{"formula": "HfTa3SiC2", "sg": "Cmcm", "xc": "r²SCAN", "density of electronic states g(E) within roughly 0.4 eV on either side of the Fermi level [states/eV per atom]": 0.350}
{"formula": "Pb5Ge6C", "sg": "#6", "case": "lattice parameters set to Sn5Ge6C values", "xc": "PBEsol", "density of electronic states g(E) within roughly 0.4 eV on either side of the Fermi level [states/eV per atom]": 0.422}
{"formula": "PbGe10C3", "sg": "#44", "xc": "BEEF-vdW", "remark": "doubtful", "density of electronic states g(E) within roughly 0.4 eV on either side of the Fermi level [states/eV per atom]": 0.248}
{"formula": "YZrTiNi9", "sg": "#160", "case": "(0001)-plane biaxial strain: +1%", "xc": "r²SCAN", "density of electronic states g(E) within roughly 0.4 eV on either side of the Fermi level [states/eV per atom]": 1.037, "strain energy per atom [meV atom⁻¹]": 2.740, "direction-averaged in-plane stress σip (positive for tension) [GPa]": 3.209}
{"formula": "Y8Fe2InGa5", "sg": "#139", "case": "lattice parameters set to Sc8Fe2InGa5 values", "xc": "r²SCAN+rVV10", "density of electronic states g(E) within roughly 0.4 eV on either side of the Fermi level [states/eV per atom]": 0.414}
{"formula": "Zr6CN4O", "sg": "#5", "xc": "SG4", "density of electronic states g(E) within roughly 0.4 eV on either side of the Fermi level [states/eV per atom]": 0.307}
{"formula": "TiNbW2Al12", "sg": "#47", "xc": "PBEsol", "density of electronic states g(E) within roughly 0.4 eV on either side of the Fermi level [states/eV per atom]": 0.353, "isotropic shear modulus μ (Hill approximation) [GPa]": 98.80, "isotropic Young's modulus in the Voigt–Reuss–Hill (VRH) scheme [GPa]": 239.2, "VRH Poisson's ratio": 0.211, "speed of sound (longitudinal, polycrystalline) [km s⁻¹]": 6.880, "transverse acoustic velocity vT in polycrystalline form [km s⁻¹]": 4.164}
{"formula": "VMo3S7Se", "sg": "#8", "xc": "GFN1-xTB (tight binding)", "density of electronic states g(E) within roughly 0.4 eV on either side of the Fermi level [states/eV per atom]": 0.556}